At the GAM level, VMoN in Imma, no. 74 shows an E_f of -0.15 eV per atom. Measurements on GeSe (Pnma) find a formation enthalpy of -50.3 kJ/mol (298.15 K). At the r2SCAN+rVV10 level, orthorhombic GeSe shows an E_f of -0.21 eV per atom. At the HSE06 level, Pd2InGa in Cmmm shows a density of states within about 0.4 eV of the Fermi energy of 0.274 states/eV per atom and a maximum phonon frequency at Γ (simulation cell) of 185.4 cm⁻¹. At the PBEsol level, AlV3O6 in R3, no. 146 (remark: not the ground state; without LO-TO splitting) shows an ω_max(Γ) of 645 cm⁻¹. At the r2SCAN level, InGa3Al2P6 in Pmm2, no. 25 (remark: without LO-TO splitting) shows an ω_max(Γ) of 452 cm⁻¹. At the optPBE-vdW level, HfTa2Mo3C6 in P4/mmm shows an E_f of -0.36 eV per atom. At the SevenNet-l3i5 (machine-learned potential) level, B3AlSb3As in Amm2, no. 38 (under 1.5 GPa pressure) shows a wavenumber of the lowest-lying optical phonon at the Brillouin zone centre (negative if imaginary) of 79.08 cm⁻¹. According to LDA, NbSnS2Se2 in P-6m2, no. 187 has a density of states within about 0.2 eV of the Fermi energy of 0.593 states/eV per atom.